Ru at the fcc Cu Σ5 (310)[001] symmetric tilt GB, A = 0.81 nm² per solute / RPBE (remark: only its sign in r2SCAN was checked against measurements) / change in Griffith work of interfacial separation per solute atom (Rice-Wang, negative if embrittling), solute at the energetically preferred site on either fracture surface 0.01 eV
single Cu adatom on Al-substituted Mo(110) (Al in 1/4 of the top layer) / r2SCAN+rVV10 (remark: the added element's arrangement is assumed) / distance to the closest Al atom at the transition state for the easiest surface hop 2.37 Å / height h at the TS of the most favorable hop, above the top atom of the clean surface 1.80 Å / q_Bader(TS), lowest-barrier hop -0.49 e / absolute Hirshfeld spin moment of the adatom at the saddle point of the easiest hop 0.00 μ_B
the third intermediate in the aqueous cleavage of the Si-O bond of Si(CH2SiH3)(OH)2-OSiH3 (a cluster model of a low-k film or a silane's monolayer) by HF with H3O⁺, 3 further explicit waters, etchant at 1 mol/L, its parts already together, associative path; at this point: adduct / B3LYP-D4/C-PCM / Si(central)–O(leaving) bond length 1.930 Å / d(Si–F) of the new bond 1.686 Å / ∠(new bond, bond to LG) 172 degrees
H/Si(110) (H-capped everywhere but the reacting site), band of the umbrella of GeH3 bonded to Ge (one mode per cell) at the reacting site before the step GeH3* → GeH* + H2(g) (at two bonded surface atoms (Ge-GeH3 and Ge-H)), 1.3 nm² surface cell / r2SCAN+rVV10 (remark: not checked against measurements; this method's intensities are noisy on Si and Ge, and weak ones by twofold or more) / integrated IR absorption intensity per cell, polarised along the surface normal 91 km/mol
Ge, C_i, lowest-energy configuration for each charge state / DFT-HSE06 (remark: the spin is unsure) / hydrostatic strain-induced shift in formation energy for charge state q = 0 at ΔV/V = -1.5% 85 meV / hydrostatic strain-induced shift in formation energy for charge state q = 0 at ΔV/V = +1.5% -85 meV / E_f(ε) − E_f(0) for charge state q = 0, biaxial strain ε = -2% in the (001) plane, most favorable orientation -178 meV / E_f(ε) − E_f(0) for charge state q = 0, biaxial strain ε = +2% in the (001) plane, most favorable orientation -382 meV / formation energy at -1% strain under [110] uniaxial stress relative to the unstrained crystal, charge state 0, energetically most favourable orientation -86 meV / formation energy at +1% strain under [110] uniaxial stress relative to the unstrained crystal, charge state 0, energetically most favourable orientation -88 meV
an O vacancy in amorphous In-Zn oxide (In:Zn = 1:3), 153-atom sample no. 4, Fermi level at the conduction band minimum, against ½O2 / DD-PBE0 (remark: a learned potential made the glass; not checked against measurements) / combined formation (lowest) and long-range migration energy, E_f + E_b, in the +2 charge state 3.89 eV
Al-doped m-Hf0.5Zr0.5O2 (space group P21/c), 6.25 cat.% Al, with 1.56% compensating and 1.56% uncompensated vacancies on the O sites, 0 GPa, Hf15Zr15Al2O62 quasirandom supercell, single configuration / DFT-r2SCAN (remark: not checked against measurements) / mean static dielectric constant at fixed strain 18.4 / mean optical dielectric constant 4.80 / lowest principal clamped static permittivity ε^S 15.4 / middle principal static relative permittivity at fixed strain 19.0 / largest principal static ε_r at constant strain 20.8
the reaction acac* + HI* → Hacac* + I* on Ru(0001), Hacac: acetylacetone (enol), acac: acetylacetonate / harmonic transition-state theory on r2SCAN+rVV10//rev-vdW-DF2 (remark: the same calculation in rev-vdW-DF2 missed its lab check on barriers) / log10 of the reverse rate coefficient in s⁻¹ per surface site at 300 °C, for unit coverages of the reacting species -2.4
Zn4SeS3 in P-43m, Sb_Se, ordered alloy / DFT-HSE06 (remark: the host's gap may be too narrow; not checked against measurements) / (+/0) charge transition level above the VBM 0.67 eV / (+/0) charge transition level below the CBM 2.37 eV / (0/-) charge transition level above the VBM 1.33 eV / (0/-) charge transition level below the CBM 1.70 eV
Sn + Au system (two neutral atoms in free space), CM-frame energies, classical scattering off the repulsive wall of the lowest electronic state found / scalar-relativistic MP2 (remark: not checked against measurements) / momentum-transfer cross section at 100 eV 5.75 Å² / momentum-transfer cross section at 300 eV 3.83 Å²
4H-SiC in P63mc, B on Si's site next to B on Si's site, in its lowest form at each charge / DD-r2SCAN (remark: not checked against measurements) / lowest principal elastic dipole moment at charge 0 (positive sign: defect expands the lattice) -19.9 eV / intermediate eigenvalue of the elastic dipole tensor in charge state 0 (positive for lattice expansion) -15.9 eV / largest principal value of the elastic dipole tensor in charge state 0 (positive for lattice expansion) -5.8 eV
a 2-atom Ru cluster on θ-TaN(0001), with a full layer of NH in the places of the next N, lowest form found, unreacted with the surface / r2SCAN+rVV10 (remark: this method missed its lab check; rests on an intact structure that is metastable against reacting with the surface; the program warned about an electronic state; the slab's magnetism may be an artefact; an idealized termination) / per-atom dissociation energy of the supported cluster into isolated adatoms 0.20 eV / energy cost of splitting off one atom as an isolated adatom 0.40 eV / formation energy per atom with respect to bulk metal 3.95 eV / per-atom atomization energy of the supported cluster, to free atoms and the bare surface 2.72 eV